Relaxed structures from a DFT study of Pd on Zr's site in ZrO2 (P21/c)

They can include metastable forms and reference structures, such as a clean host or a free molecule. Learned potentials proposed many of the starting structures, and made any amorphous part.

A periodic cell (O96PdZr47, charge -1, net moment 1 μB), relaxed in HSE06:
144
Lattice="-4.2917 -10.4497 -5.2508 4.2917 -10.4497 5.2508 -11.1685 5.2249 5.2802" pbc="T T T"
Zr -3.396 -10.278 -3.762
O -4.948 -9.115 -2.765
O -4.491 -6.578 -2.5
O -4.517 -11.774 -2.443
O -2.612 -14.769 -1.836
O -2.617 -9.561 -1.842
O -7.773 -9.54 -1.828
O -2.623 -4.356 -1.839
Zr -6.068 -10.673 -1.506
Zr -6.042 -5.441 -1.519
Zr -3.821 -13.285 -1.099
Zr -8.959 -8.055 -1.084
Zr -3.809 -8.077 -1.114
O -2.105 -17.395 -0.791
O -7.266 -12.154 -0.764
O -2.105 -12.169 -0.785
O -12.4 -6.943 -0.768
O -7.253 -6.929 -0.775
O -2.104 -6.948 -0.793
O -0.211 -19.731 -0.178
O -5.379 -14.404 -0.115
O -0.214 -14.415 -0.127
O -10.516 -9.179 -0.107
O -5.378 -9.177 -0.121
O -0.234 -9.182 -0.126
O -10.53 -3.961 -0.105
O -5.379 -3.95 -0.12
O -0.221 -3.997 -0.124
O -10.07 -6.496 0.147
O -4.922 -6.493 0.132
O -4.935 -11.721 0.159
O -3.046 -13.966 0.796
O -8.189 -8.736 0.806
O -3.052 -8.741 0.791
O -13.364 -3.527 0.805
O -8.2 -3.514 0.805
O -3.046 -3.525 0.795
Zr -1.336 -18.094 1.092
Zr -6.496 -12.842 1.122
Zr -1.339 -12.846 1.11
Zr -11.642 -7.624 1.12
Zr -6.487 -7.61 1.113
Zr -1.352 -7.605 1.103
Zr -11.661 -2.398 1.115
Zr -6.486 -2.392 1.107
Zr -1.33 -2.353 1.077
Zr -4.234 -15.456 1.539
Zr 0.908 -15.461 1.524
Zr -4.248 -10.227 1.539
Zr 0.862 -10.204 1.515
Zr -9.4 -5.004 1.548
Zr -4.248 -4.99 1.519
Zr 0.908 -4.993 1.52
Zr -4.242 0.223 1.532
Zr -9.398 -10.225 1.551
O -2.525 -16.583 1.838
O -2.543 -11.354 1.845
O -2.542 -6.122 1.841
O -7.689 -0.892 1.842
O -7.691 -11.35 1.862
O -12.809 -6.124 1.868
O -7.689 -6.127 1.858
O -2.549 -0.894 1.86
O -5.799 -14.333 2.515
O -0.651 -14.337 2.49
O -10.955 -9.098 2.528
O -5.809 -9.106 2.517
O -0.686 -9.098 2.498
O -10.961 -3.88 2.525
O -5.809 -3.88 2.503
O -0.648 -3.876 2.507
O -5.812 1.346 2.512
O -0.216 -11.785 2.749
O -5.352 -17.018 2.764
O -5.363 -11.794 2.778
O -10.506 -11.748 2.782
O -10.492 -6.565 2.785
O -5.361 -6.568 2.772
O -0.214 -6.562 2.756
O -10.513 -1.339 2.776
O -5.364 -1.34 2.76
O -8.606 -14.769 3.424
O -3.47 -14.777 3.425
O -3.481 -9.551 3.428
O -8.619 -9.536 3.439
O 1.598 -9.541 3.406
O -8.628 -4.323 3.431
O -3.478 -4.318 3.417
O -8.635 0.912 3.429
Zr -6.923 -15.905 3.745
Zr -1.77 -10.676 3.738
Zr -12.082 -5.454 3.747
Zr -6.923 -5.448 3.748
Zr -1.772 -5.435 3.728
Zr -6.937 -0.201 3.734
Zr -12.073 -10.676 3.755
Zr -6.928 -10.682 3.758
Zr -12.074 -0.229 3.758
Zr -9.851 -13.322 4.165
Zr -4.676 -13.289 4.168
Zr 0.541 -13.255 4.161
Zr -9.821 -8.056 4.183
Zr -4.677 -8.061 4.168
Zr 0.465 -8.042 4.166
Zr -9.831 -2.835 4.174
Zr -4.678 -2.833 4.158
Zr -9.874 2.441 4.207
O -8.128 -12.168 4.483
O -2.971 -12.163 4.472
O 2.213 -12.206 4.479
O -8.121 -6.924 4.512
O -2.968 -6.933 4.471
O -8.128 -1.705 4.465
O -1.1 -9.177 5.134
O -6.232 -3.959 5.115
O -6.244 -9.179 5.157
O -10.947 -11.747 5.404
O -5.794 -11.723 5.401
O -0.639 -11.713 5.384
O -10.947 -6.497 5.409
O -5.786 -6.502 5.412
O -0.638 -6.49 5.386
O -10.942 -1.289 5.409
O -5.791 -1.262 5.39
O -10.786 3.775 5.591
O -3.9 -3.517 6.042
O -9.058 -8.733 6.078
O -3.909 -8.735 6.052
O 1.226 -8.722 6.051
O -9.059 -3.52 6.057
O -9.015 1.661 6.054
Zr -7.34 -7.616 6.404
Zr -2.203 -7.614 6.365
Zr -7.356 -2.359 6.358
Zr -5.106 -10.221 6.81
Zr -5.108 -4.995 6.799
O -8.548 -11.353 7.106
O -8.591 -6.134 7.105
O -3.396 -6.13 7.106
O -8.56 -0.909 7.124
O -6.593 -3.77 7.697
O -6.674 -9.087 7.786
O -6.237 -6.507 8.056
Pd -7.869 -5.307 8.738

A periodic cell (O96PdZr47, charge -1, net moment 1 μB), relaxed in HSE06:
144
Lattice="-4.2917 -10.4497 -5.2508 4.2917 -10.4497 5.2508 -11.1685 5.2249 5.2802" pbc="T T T"
Zr -3.38 -10.217 -3.724
O -4.95 -9.11 -2.729
O -4.49 -11.796 -2.52
O -4.505 -6.576 -2.492
O -2.618 -14.765 -1.84
O -7.77 -9.554 -1.819
O -2.612 -9.545 -1.844
O -2.634 -4.342 -1.828
Zr -6.06 -10.673 -1.519
Zr -6.066 -5.45 -1.519
Zr -3.815 -13.283 -1.099
Zr -8.972 -8.062 -1.084
Zr -3.809 -8.059 -1.088
O -2.111 -17.377 -0.777
O -7.257 -12.165 -0.783
O -2.108 -12.153 -0.788
O -12.387 -6.951 -0.784
O -7.256 -6.942 -0.781
O -2.1 -6.948 -0.781
O -0.241 -19.573 -0.068
O -5.376 -14.406 -0.121
O -0.231 -14.397 -0.128
O -10.536 -9.183 -0.104
O -5.376 -9.181 -0.109
O -0.215 -9.18 -0.132
O -10.526 -3.957 -0.107
O -5.389 -3.962 -0.117
O -0.235 -3.942 -0.131
O -4.927 -11.719 0.125
O -10.072 -6.498 0.148
O -4.924 -6.499 0.127
O -3.048 -13.958 0.79
O -8.199 -8.735 0.802
O -3.037 -8.747 0.796
O -13.358 -3.517 0.801
O -8.199 -3.513 0.804
O -3.051 -3.53 0.8
Zr -1.34 -18.051 1.119
Zr -6.509 -12.845 1.108
Zr -1.337 -12.836 1.102
Zr -11.656 -7.614 1.117
Zr -6.491 -7.618 1.11
Zr -1.317 -7.631 1.106
Zr -11.651 -2.393 1.12
Zr -6.496 -2.387 1.12
Zr -1.35 -2.401 1.101
Zr -4.25 -15.445 1.534
Zr 0.919 -15.449 1.518
Zr -9.405 -10.221 1.549
Zr -4.245 -10.231 1.537
Zr -9.401 -5.004 1.543
Zr -4.242 -5.016 1.536
Zr 0.919 -4.987 1.513
Zr -4.248 0.222 1.539
Zr 0.989 -10.269 1.552
O -2.542 -16.559 1.845
O -2.539 -11.351 1.843
O -2.531 -6.138 1.841
O -7.695 -0.898 1.849
O -7.689 -11.342 1.85
O -12.849 -6.118 1.855
O -7.693 -6.132 1.852
O -2.544 -0.905 1.857
O -5.797 -14.32 2.514
O -0.665 -14.341 2.498
O -10.963 -9.089 2.525
O -5.808 -9.105 2.514
O -0.619 -9.117 2.51
O -10.968 -3.885 2.517
O -5.805 -3.885 2.509
O -0.659 -3.887 2.503
O -5.81 1.344 2.518
O -5.354 -6.574 2.74
O -5.332 -17.02 2.768
O -5.358 -11.785 2.766
O -0.22 -11.812 2.76
O -10.503 -11.737 2.791
O -10.516 -6.557 2.778
O -0.203 -6.571 2.754
O -10.513 -1.354 2.774
O -5.367 -1.343 2.77
O -8.604 -14.782 3.447
O -3.477 -14.77 3.427
O -3.472 -9.551 3.421
O 1.657 -9.562 3.438
O -8.618 -9.531 3.427
O -8.633 -4.321 3.427
O -3.477 -4.336 3.422
O -8.641 0.9 3.427
Zr -6.915 -15.9 3.737
Zr -6.923 -10.669 3.745
Zr -1.764 -10.668 3.732
Zr -1.768 -5.453 3.729
Zr -6.917 -5.448 3.738
Zr -6.935 -0.223 3.745
Zr -12.075 -10.665 3.759
Zr -12.067 -5.442 3.759
Zr -12.074 -0.22 3.756
Zr -9.829 -13.298 4.141
Pd 3.172 -10.6 4.108
Zr -9.85 2.428 4.113
Zr -4.675 -13.28 4.165
Zr 0.447 -13.302 4.15
Zr -9.819 -8.054 4.187
Zr -4.679 -8.055 4.164
Zr 0.474 -8.048 4.168
Zr -9.824 -2.84 4.176
Zr -4.676 -2.847 4.175
O -8.121 -12.163 4.473
O -2.967 -12.16 4.473
O 2.114 -12.196 4.526
O -2.955 -6.951 4.462
O -8.138 -6.907 4.509
O -8.122 -1.711 4.478
O -6.226 -9.186 5.141
O -1.086 -9.182 5.137
O -6.247 -3.954 5.131
O -5.786 -6.48 5.322
O -10.956 3.982 5.331
O -10.946 -11.714 5.409
O -5.793 -11.723 5.397
O -0.648 -11.721 5.393
O -10.941 -6.5 5.412
O -0.63 -6.494 5.382
O -10.937 -1.264 5.406
O -5.785 -1.268 5.4
O -3.902 -3.511 6.046
O -9.055 -8.762 6.056
O -3.907 -8.732 6.055
O 1.237 -8.727 6.062
O -9.041 -3.527 6.067
O -9.076 1.736 6.065
Zr -7.332 -7.582 6.41
Zr -2.204 -7.607 6.366
Zr -7.334 -2.392 6.387
Zr -5.115 -10.222 6.795
Zr -5.141 -5.031 6.824
O -8.56 -11.369 7.121
O -3.334 -6.08 7.074
O -8.549 -0.894 7.116
O -8.561 -6.205 7.182
O -6.564 -3.78 7.738
O -6.71 -9.152 7.776
O -5.987 -6.699 7.854

A periodic cell (O96PdZr47, charge -2), relaxed in HSE06:
144
Lattice="-4.2917 -10.4497 -5.2508 4.2917 -10.4497 5.2508 -11.1685 5.2249 5.2802" pbc="T T T"
Zr -3.402 -10.271 -3.781
O -4.953 -9.128 -2.771
O -4.497 -6.599 -2.507
O -4.516 -11.777 -2.443
O -2.618 -14.753 -1.844
O -2.621 -9.564 -1.848
O -7.778 -9.548 -1.828
O -2.658 -4.415 -1.818
Zr -6.065 -10.679 -1.515
Zr -6.048 -5.454 -1.529
Zr -3.827 -13.279 -1.103
Zr -8.963 -8.061 -1.086
Zr -3.812 -8.085 -1.118
O -2.108 -17.386 -0.794
O -7.261 -12.16 -0.777
O -2.11 -12.162 -0.782
O -2.099 -6.969 -0.796
O -12.396 -6.949 -0.778
O -7.256 -6.94 -0.78
O -0.193 -19.66 -0.176
O -5.378 -14.402 -0.119
O -0.221 -14.401 -0.127
O -10.523 -9.179 -0.105
O -5.384 -9.185 -0.125
O -0.224 -9.186 -0.122
O -10.523 -3.961 -0.102
O -5.419 -3.979 -0.109
O -0.223 -4.007 -0.121
O -4.924 -6.514 0.125
O -4.937 -11.722 0.158
O -10.07 -6.498 0.151
O -3.048 -13.965 0.795
O -3.058 -8.752 0.788
O -8.193 -8.733 0.805
O -13.341 -3.531 0.805
O -8.208 -3.505 0.814
O -3.096 -3.562 0.859
Zr -1.323 -18.102 1.074
Zr -6.498 -12.843 1.117
Zr -1.336 -12.845 1.113
Zr -11.653 -7.618 1.118
Zr -6.493 -7.619 1.109
Zr -1.351 -7.617 1.106
Zr -11.655 -2.398 1.118
Zr -6.491 -2.396 1.112
Zr -1.363 -2.379 1.059
Zr -4.231 -15.457 1.535
Zr 0.91 -15.461 1.525
Zr -4.25 -10.232 1.54
Zr 0.891 -10.209 1.539
Zr -4.271 -5.022 1.532
Zr 0.905 -4.989 1.516
Zr -4.242 0.222 1.529
Zr -9.407 -10.218 1.562
Zr -9.402 -5.005 1.552
O -2.526 -16.582 1.83
O -2.554 -11.361 1.848
O -7.688 -6.125 1.85
O -2.55 -6.146 1.847
O -7.691 -0.882 1.834
O -2.553 -0.894 1.85
O -7.696 -11.348 1.861
O -12.812 -6.119 1.865
O -0.667 -14.355 2.483
O -5.794 -14.33 2.514
O -10.956 -9.064 2.532
O -5.813 -9.11 2.514
O -0.718 -9.106 2.495
O -10.961 -3.874 2.53
O -5.818 -3.885 2.505
O -0.661 -3.891 2.508
O -5.816 1.344 2.514
O -5.337 -17.026 2.765
O -5.366 -11.793 2.78
O -0.23 -11.799 2.755
O -10.505 -11.661 2.807
O -5.371 -6.583 2.77
O -0.213 -6.567 2.752
O -10.492 -6.547 2.79
O -10.511 -1.338 2.779
O -5.37 -1.344 2.76
O -8.579 -14.782 3.448
O -3.476 -14.785 3.429
O -3.492 -9.562 3.435
O -8.612 -9.52 3.439
O 1.565 -9.525 3.411
O -3.496 -4.351 3.438
O -8.631 -4.325 3.435
O -8.644 0.916 3.429
Zr -6.915 -15.905 3.747
Zr -1.768 -10.679 3.736
Zr -1.774 -5.439 3.727
Zr -6.942 -0.196 3.728
Zr -12.08 -10.659 3.764
Zr -6.924 -10.672 3.757
Zr -12.084 -5.451 3.753
Zr -6.922 -5.448 3.75
Zr -12.081 -0.233 3.761
Zr -9.83 -13.297 4.151
Zr -4.676 -13.288 4.169
Zr 0.509 -13.291 4.186
Zr -4.681 -8.063 4.175
Zr -9.821 -8.045 4.191
Zr 0.46 -8.048 4.16
Zr -9.83 -2.836 4.179
Zr -4.676 -2.843 4.154
Zr -9.89 2.465 4.195
O -8.125 -1.701 4.45
O 2.168 -12.376 4.514
O -8.117 -12.157 4.483
O -2.97 -12.172 4.47
O -8.123 -6.921 4.511
O -2.965 -6.949 4.468
O -1.103 -9.183 5.138
O -6.23 -3.961 5.091
O -6.242 -9.18 5.159
O -10.943 -11.726 5.406
O -5.789 -11.721 5.402
O -0.647 -11.721 5.389
O -10.951 -6.497 5.412
O -5.786 -6.495 5.395
O -0.647 -6.483 5.386
O -10.942 -1.294 5.41
O -5.784 -1.255 5.389
O -10.802 3.785 5.58
O -3.872 -3.525 6.022
O -9.062 -8.734 6.085
O -3.914 -8.727 6.061
O 1.223 -8.718 6.056
O -9.043 -3.513 6.061
O -9.024 1.673 6.053
Zr -7.346 -7.584 6.422
Zr -2.201 -7.612 6.366
Zr -7.345 -2.337 6.353
Zr -5.115 -10.214 6.815
Zr -5.096 -4.991 6.8
O -8.543 -11.355 7.102
O -8.605 -6.148 7.108
O -3.364 -6.115 7.097
O -8.559 -0.893 7.122
O -6.387 -3.606 7.613
O -6.693 -9.085 7.793
O -6.181 -6.512 8.012
Pd -7.855 -5.247 8.727

A periodic cell (O96PdZr47, charge -2), relaxed in HSE06:
144
Lattice="-4.2917 -10.4497 -5.2508 4.2917 -10.4497 5.2508 -11.1685 5.2249 5.2802" pbc="T T T"
Zr -3.373 -10.201 -3.718
O -4.959 -9.117 -2.73
O -4.512 -11.793 -2.487
O -4.505 -6.59 -2.5
O -2.628 -14.762 -1.832
O -7.783 -9.568 -1.806
O -2.615 -9.549 -1.831
O -2.665 -4.411 -1.811
Zr -6.064 -10.681 -1.514
Zr -6.062 -5.449 -1.525
Zr -3.821 -13.274 -1.097
Zr -8.972 -8.061 -1.083
Zr -3.811 -8.062 -1.085
O -2.1 -17.388 -0.792
O -7.258 -12.174 -0.782
O -2.115 -12.147 -0.786
O -7.246 -6.959 -0.797
O -2.093 -6.971 -0.786
O -12.395 -6.946 -0.783
O -0.172 -19.484 -0.073
O -5.378 -14.404 -0.124
O -0.242 -14.384 -0.13
O -10.538 -9.182 -0.101
O -5.382 -9.187 -0.107
O -0.215 -9.18 -0.121
O -10.513 -3.96 -0.105
O -5.404 -3.974 -0.111
O -0.231 -3.96 -0.124
O -4.935 -11.72 0.14
O -10.072 -6.496 0.147
O -4.92 -6.506 0.121
O -3.056 -13.944 0.8
O -8.207 -8.72 0.817
O -3.049 -8.743 0.808
O -13.314 -3.53 0.806
O -8.208 -3.487 0.828
O -3.074 -3.535 0.816
Zr -1.326 -18.051 1.108
Zr -6.515 -12.852 1.11
Zr -1.328 -12.832 1.096
Zr -11.663 -7.608 1.116
Zr -6.491 -7.619 1.107
Zr -1.313 -7.639 1.113
Zr -11.64 -2.394 1.122
Zr -6.487 -2.385 1.116
Zr -1.369 -2.414 1.091
Zr -4.245 -15.445 1.532
Zr 0.92 -15.449 1.514
Zr -4.246 -10.235 1.544
Zr -9.399 -5.003 1.546
Zr -4.25 -5.025 1.536
Zr 0.918 -4.985 1.513
Zr -4.25 0.227 1.543
Zr 1.028 -10.271 1.583
Zr -9.41 -10.223 1.554
O -2.527 -16.534 1.83
O -7.687 -11.341 1.844
O -2.536 -11.347 1.844
O -7.668 -6.092 1.811
O -2.527 -6.136 1.836
O -7.685 -0.879 1.84
O -12.84 -6.115 1.869
O -2.575 -0.93 1.859
O -5.795 -14.321 2.515
O -0.666 -14.343 2.494
O -10.962 -9.074 2.527
O -5.811 -9.107 2.515
O -0.662 -9.102 2.528
O -10.961 -3.882 2.528
O -5.805 -3.886 2.509
O -0.666 -3.884 2.498
O -5.816 1.348 2.525
O -0.209 -11.817 2.747
O -5.348 -6.581 2.732
O -5.328 -17.021 2.769
O -5.359 -11.789 2.772
O -10.504 -11.712 2.792
O -10.504 -6.55 2.774
O -0.194 -6.569 2.753
O -10.504 -1.354 2.78
O -5.372 -1.345 2.766
O -8.595 -14.785 3.446
O -3.483 -14.781 3.442
O -8.638 -9.568 3.438
O -3.481 -9.566 3.435
O -3.482 -4.348 3.427
O -8.649 0.909 3.435
O 1.598 -9.638 3.533
O -8.646 -4.351 3.46
Zr -6.915 -15.9 3.735
Zr -6.924 -10.672 3.748
Zr -1.748 -10.664 3.727
Zr -6.917 -5.457 3.734
Zr -1.763 -5.457 3.727
Zr -6.939 -0.216 3.741
Zr -12.077 -10.654 3.764
Zr -12.057 -5.441 3.769
Zr -12.076 -0.228 3.757
Zr -9.823 -13.294 4.129
Zr 0.466 -13.311 4.147
Zr -9.875 2.444 4.119
Zr -4.67 -13.276 4.17
Zr -4.679 -8.058 4.164
Zr 0.481 -8.074 4.165
Zr -9.814 -8.049 4.178
Zr -4.68 -2.855 4.173
Zr -9.826 -2.837 4.191
O 2.196 -12.358 4.4
O -8.068 -7.011 4.389
O -8.103 -12.167 4.474
O -2.953 -12.169 4.469
Pd 3.098 -10.616 4.471
O -2.952 -6.959 4.455
O -8.114 -1.717 4.46
O -6.221 -9.196 5.143
O -6.254 -3.957 5.117
O -1.095 -9.187 5.152
O -5.774 -6.479 5.316
O -10.939 -11.679 5.405
O -5.78 -11.722 5.4
O -0.628 -11.724 5.383
O -10.946 -6.496 5.396
O -0.637 -6.485 5.386
O -10.938 -1.266 5.406
O -5.78 -1.264 5.395
O -10.924 3.961 5.438
O -3.902 -3.519 6.041
O -9.065 -8.751 6.064
O -3.913 -8.721 6.061
O 1.218 -8.692 6.102
O -9.073 -3.453 6.113
O -9.077 1.742 6.07
Zr -7.327 -7.582 6.388
Zr -2.203 -7.603 6.367
Zr -7.332 -2.378 6.387
Zr -5.116 -10.217 6.802
Zr -5.159 -5.031 6.83
O -8.533 -6.132 6.889
O -8.547 -11.365 7.11
O -3.334 -6.08 7.075
O -8.535 -0.861 7.107
O -6.511 -3.727 7.697
O -6.719 -9.152 7.783
O -6.001 -6.697 7.857

A periodic cell (O96PdZr47, charge -3, net moment 1 μB), relaxed in HSE06:
144
Lattice="-4.2917 -10.4497 -5.2508 4.2917 -10.4497 5.2508 -11.1685 5.2249 5.2802" pbc="T T T"
Zr -3.41 -10.237 -3.761
O -4.967 -9.121 -2.7
O -4.498 -6.59 -2.494
O -4.519 -11.773 -2.438
O -2.603 -14.706 -1.873
O -7.758 -9.515 -1.861
O -2.607 -9.533 -1.853
O -2.657 -4.403 -1.809
Zr -6.067 -10.667 -1.507
Zr -6.059 -5.458 -1.517
Zr -3.819 -13.273 -1.092
Zr -8.975 -8.064 -1.085
Zr -3.814 -8.077 -1.093
O -7.288 -12.134 -0.763
O -2.129 -12.125 -0.762
O -2.107 -6.953 -0.771
O -12.4 -6.935 -0.776
O -7.272 -6.932 -0.754
O -2.165 -17.201 -0.651
O -5.379 -14.386 -0.124
O -0.232 -14.363 -0.131
O -10.524 -9.195 -0.114
O -5.385 -9.183 -0.095
O -0.221 -9.148 -0.136
O -10.504 -3.96 -0.123
O -5.394 -3.962 -0.114
O -0.219 -4.002 -0.11
O -0.166 -19.514 -0.001
O -10.076 -6.511 0.139
O -4.933 -6.506 0.13
O -4.947 -11.716 0.16
O -3.03 -13.973 0.787
O -8.196 -8.767 0.794
O -3.045 -8.757 0.796
O -13.272 -3.586 0.783
O -8.184 -3.513 0.774
O -3.076 -3.543 0.842
Zr -1.291 -18.067 1.099
Zr -6.517 -12.845 1.116
Zr -1.319 -12.818 1.112
Zr -11.667 -7.612 1.115
Zr -6.503 -7.625 1.114
Zr -1.34 -7.618 1.107
Zr -11.661 -2.391 1.102
Zr -6.496 -2.377 1.117
Zr -1.319 -2.383 1.099
Zr -4.225 -15.449 1.538
Zr 0.919 -15.441 1.523
Zr 0.984 -10.146 1.514
Zr -9.396 -5.001 1.517
Zr -4.26 -5.005 1.531
Zr 0.919 -4.981 1.506
Zr -4.237 0.236 1.52
Zr -9.431 -10.244 1.562
Zr -4.255 -10.232 1.555
O -7.701 -6.148 1.844
O -2.557 -6.14 1.847
O -7.714 -0.894 1.848
O -2.567 -16.608 1.909
O -7.71 -11.354 1.873
O -2.562 -11.363 1.859
O -12.827 -6.135 1.886
O -2.55 -0.905 1.851
O -5.783 -14.32 2.506
O -0.661 -14.349 2.491
O -10.955 -9.071 2.522
O -5.819 -9.105 2.528
O -0.68 -9.141 2.518
O -10.956 -3.879 2.507
O -5.813 -3.874 2.502
O -0.658 -3.881 2.51
O -5.807 1.354 2.503
O -0.237 -6.541 2.747
O -5.334 -17.02 2.769
O -5.373 -11.78 2.777
O -0.232 -11.813 2.762
O -10.529 -11.716 2.828
O -5.373 -6.572 2.753
O -10.493 -6.542 2.778
O -10.519 -1.326 2.756
O -5.382 -1.327 2.779
O 1.846 -8.747 2.906
O -8.592 -4.28 3.314
O -8.582 -14.776 3.436
O -3.463 -14.756 3.424
O -8.625 -9.521 3.436
O -3.484 -9.547 3.43
O -3.496 -4.328 3.433
O -8.652 0.939 3.409
Zr -6.92 -15.902 3.733
Zr -1.752 -10.66 3.73
Zr -6.927 -5.44 3.734
Zr -1.788 -5.43 3.732
Zr -6.971 -0.209 3.748
Zr -6.941 -10.671 3.763
Zr -12.081 -10.642 3.776
Zr -12.078 -5.444 3.752
Zr -12.072 -0.228 3.764
Pd 2.405 -10.474 3.895
Zr 0.5 -7.989 4.13
Zr -9.824 -2.844 4.115
Zr -9.864 -13.335 4.164
Zr -4.667 -13.273 4.159
Zr 0.502 -13.301 4.175
Zr -4.695 -8.053 4.176
Zr -9.822 -8.032 4.186
Zr -4.698 -2.836 4.183
Zr -9.908 2.49 4.163
O 2.256 -12.416 4.498
O -8.138 -12.152 4.488
O -2.966 -12.145 4.481
O -8.141 -6.895 4.503
O -2.97 -6.942 4.46
O -8.159 -1.665 4.479
O -1.07 -9.17 5.131
O -6.232 -3.966 5.107
O -6.244 -9.178 5.16
O -5.799 -6.484 5.34
O -10.934 -11.676 5.42
O -5.792 -11.716 5.392
O -0.633 -11.719 5.398
O -10.961 -6.468 5.391
O -0.655 -6.462 5.386
O -10.933 -1.295 5.408
O -5.829 -1.295 5.434
O -10.805 3.823 5.571
O -8.937 -3.669 5.785
O 1.302 -8.79 5.959
O -3.906 -8.729 6.046
O -3.887 -3.523 6.033
O -9.014 1.667 6.037
O -9.064 -8.744 6.071
Zr -2.201 -7.602 6.359
Zr -7.363 -7.541 6.442
Zr -7.412 -2.425 6.414
Zr -5.134 -10.192 6.812
Zr -5.143 -5.023 6.825
O -8.567 -11.379 7.123
O -8.645 -6.164 7.107
O -3.339 -6.093 7.08
O -8.573 -0.907 7.138
O -6.49 -3.738 7.688
O -6.743 -9.126 7.794
O -6.032 -6.663 7.879

A periodic cell (O96PdZr47, charge -4), relaxed in HSE06:
144
Lattice="-4.2917 -10.4497 -5.2508 4.2917 -10.4497 5.2508 -11.1685 5.2249 5.2802" pbc="T T T"
Zr -3.405 -10.244 -3.749
O -4.967 -9.133 -2.677
O -4.483 -6.603 -2.484
O -4.51 -11.784 -2.441
O -2.604 -14.727 -1.855
O -7.783 -9.585 -1.805
O -2.602 -9.546 -1.841
O -2.638 -4.392 -1.807
Zr -6.063 -10.679 -1.493
Zr -6.047 -5.454 -1.51
Zr -3.816 -13.281 -1.091
Zr -8.963 -8.084 -1.086
Zr -3.801 -8.086 -1.079
O -7.269 -12.177 -0.771
O -2.127 -12.132 -0.768
O -12.386 -6.952 -0.774
O -7.242 -6.976 -0.786
O -2.096 -6.964 -0.766
O -2.14 -17.228 -0.642
O -5.376 -14.393 -0.124
O -0.235 -14.377 -0.125
O -10.519 -9.211 -0.103
O -5.379 -9.194 -0.083
O -0.225 -9.151 -0.13
O -10.498 -3.974 -0.116
O -5.387 -3.967 -0.106
O -0.222 -3.996 -0.112
O -0.156 -19.499 0.039
O -10.064 -6.522 0.139
O -4.919 -6.511 0.13
O -4.943 -11.723 0.161
O -3.042 -13.96 0.8
O -8.202 -8.754 0.821
O -3.045 -8.756 0.813
O -13.258 -3.601 0.793
O -8.193 -3.499 0.799
O -3.064 -3.544 0.848
Zr -1.285 -18.065 1.13
Zr -6.512 -12.865 1.115
Zr -1.31 -12.828 1.1
Zr -1.307 -7.65 1.123
Zr -11.66 -7.618 1.12
Zr -6.49 -7.636 1.112
Zr -11.652 -2.405 1.111
Zr -6.488 -2.385 1.122
Zr -1.308 -2.377 1.086
Zr -4.217 -15.455 1.545
Zr 0.926 -15.444 1.525
Zr -9.387 -5.014 1.518
Zr -4.24 -5.016 1.533
Zr 0.922 -4.992 1.515
Zr -4.207 0.235 1.5
Zr -9.426 -10.258 1.567
Zr -4.244 -10.245 1.563
Zr 1.074 -10.201 1.616
O -7.662 -6.116 1.794
O -2.536 -6.148 1.845
O -2.518 -16.533 1.897
O -7.697 -11.361 1.857
O -2.558 -11.367 1.854
O -12.816 -6.141 1.889
O -7.7 -0.896 1.85
O -2.528 -0.895 1.855
O -0.653 -14.366 2.497
O -5.779 -14.331 2.512
O -10.95 -9.076 2.53
O -5.815 -9.117 2.531
O -0.704 -9.144 2.539
O -10.948 -3.892 2.515
O -5.803 -3.89 2.507
O -0.652 -3.885 2.508
O -5.803 1.34 2.516
O -0.249 -11.857 2.726
O -5.353 -6.59 2.742
O -5.319 -17.033 2.774
O -5.37 -11.795 2.779
O -10.523 -11.73 2.832
O -10.478 -6.551 2.77
O -0.22 -6.556 2.757
O -10.509 -1.344 2.764
O -5.374 -1.349 2.781
O 1.853 -8.729 2.917
O -8.597 -4.325 3.341
O -8.583 -14.798 3.45
O -8.638 -9.575 3.442
O -3.481 -9.573 3.444
O -3.491 -4.352 3.44
O -8.643 0.921 3.423
O -3.472 -14.778 3.456
Zr -6.91 -15.912 3.735
Zr -1.721 -10.661 3.726
Zr -6.912 -5.461 3.725
Zr -1.773 -5.449 3.732
Zr -12.074 -10.658 3.788
Zr -6.938 -10.689 3.76
Zr -12.056 -5.448 3.768
Zr -12.066 -0.24 3.768
Zr -6.951 -0.223 3.752
Pd 2.064 -10.368 4.079
Zr -9.819 -2.866 4.136
Zr -9.866 -13.348 4.178
Zr -4.658 -13.274 4.169
Zr 0.506 -13.29 4.179
Zr -4.678 -8.068 4.172
Zr -9.813 -8.042 4.18
Zr 0.509 -8.019 4.18
Zr -4.694 -2.855 4.186
Zr -9.897 2.478 4.16
O -8.067 -7.003 4.385
O 2.217 -12.359 4.503
O -8.124 -12.179 4.486
O -2.96 -12.159 4.477
O -2.954 -6.964 4.458
O -8.141 -1.684 4.473
O -6.23 -3.986 5.113
O -6.222 -9.209 5.152
O -1.097 -9.177 5.158
O -5.77 -6.497 5.325
O -10.912 -11.673 5.423
O -5.786 -11.732 5.399
O -0.651 -11.737 5.401
O -10.947 -6.493 5.374
O -0.656 -6.457 5.394
O -10.922 -1.294 5.414
O -5.815 -1.31 5.436
O -10.795 3.823 5.566
O -8.94 -3.649 5.809
O -3.887 -3.536 6.044
O -9.049 -8.773 6.052
O -3.909 -8.727 6.062
O -9.015 1.664 6.051
O 1.202 -8.61 6.162
Zr -7.319 -7.587 6.399
Zr -2.188 -7.618 6.369
Zr -7.409 -2.439 6.42
Zr -5.119 -10.212 6.82
Zr -5.147 -5.042 6.836
O -8.552 -6.189 6.897
O -8.559 -11.392 7.129
O -3.326 -6.096 7.082
O -8.56 -0.905 7.139
O -6.483 -3.749 7.7
O -6.728 -9.152 7.795
O -5.999 -6.695 7.869
